Computed values

At the HSE06 level, CaMg2P2 (P-3m1, #164) shows a formation energy from the elements of -1.1 eV per atom.

At the HSE06 level, gamma-Sr3WO6 shows a formation energy from the elements of -2.8 eV per atom.

At the r²SCAN level, YIr3P (I4mm, #107) shows a formation energy from the elements of -0.9 eV per atom.

According to r²SCAN, luzonite-type InGa3P4 (P-43m, #215) has a formation energy from the elements of -0.5 eV per atom.

At the r²SCAN level, HfPd5 (Cmmm, #65) shows a formation energy from the elements of -0.6 eV per atom.

At the PBEsol level, Sr3In (P6_3/m, #176) shows a formation energy from the elements of -0.3 eV per atom.

According to r²SCAN, YPt2Zn4 (I4/mmm) has a formation energy from the elements of -0.6 eV per atom.

According to HSE06+D3, β-TeO2 (Pbca, #61) has a formation energy from the elements of -1.0 eV per atom. Experimentally, it has a formation enthalpy of -323 kJ/mol, or -1.12 eV/atom (orthorhombic).

At the PBEsol level, Y2HfN2 (R-3m) shows a formation energy from the elements of -1.5 eV per atom.

According to r²SCAN, YAsP4 (P2_1/m, #11) has a formation energy from the elements of -0.6 eV per atom.

According to r²SCAN, Hf4MoIr3 (Im-3m, #229) has a formation energy from the elements of -0.9 eV per atom.

At the r2SCAN+U level, Cr4O(PO4)2 (P2_1/c, #14) shows a formation energy from the elements of -2.2 eV per atom.

At the r2SCANh level, Sr7W4O19 (C2/m, #12) shows a formation energy from the elements of -2.9 eV per atom.

At the r2SCAN+rVV10 level, CaZrSi2O7 (C2) shows a formation energy from the elements of -3.4 eV per atom.

According to r2SCAN+rVV10, BaGa2Sb2O7 (C2) has a formation energy from the elements of -2.1 eV per atom.

According to r²SCAN, Fe2P-type Mn2P (P-62m, #189) has a formation energy from the elements of -0.5 eV per atom.